Formula & Symmetry & System & Functional & Mean atomic volume [Å³ per atom] \\
\hline
Y$_3$GaSe$_2$ & #12 & - & hybrid DFT (HSE06) & 24.5 \\
CaNbO$_3$ & #74 & - & MACE-MPA-0 (machine-learned potential) & 12.7 \\
Sn$_3$Si$_2$Ge & #44 & (001)-plane biaxial strain: -0.5% & GFN1-xTB (tight binding) & 27.4 \\
SiSn & #166 & -0.5% uniaxial strain parallel to [0001] & OFR2 & 26.6 \\
Ta$_2$TiMoP$_4$ & #156 & - & DFT (PBEsol) & 15.0 \\
Sn$_5$Ge$_4$Pb$_3$ & #156 & - & SCAN+rVV10 & 31.6 \\
Ta$_4$W & #87 & - & r2SCAN+SOC & 17.6 \\
LaLuO3 & Pnma & -1% biaxial strain in the (001) plane & DFT (r2SCAN) & 14.5 \\